cubic RhAl (Pm-3m), Mo in solid solution, chemical potentials bounded by the elemental phases or spontaneous vacancy formation, competing compounds not considered by DFT (r2SCAN) (remark: this method missed its lab check) → Rh-rich equilibrium activation enthalpy of diffusion via V_Rh, with its most stable site as the zero of energy 5.86 eV, activation energy for Al-vacancy-mediated diffusion at equilibrium under Rh-rich conditions, referenced to the most stable site 3.07 eV, activation energy for Rh-vacancy-mediated diffusion at equilibrium under Al-rich conditions, referenced to the most stable site 3.57 eV, Al-rich equilibrium activation enthalpy of diffusion via V_Al, with its most stable site as the zero of energy 7.91 eV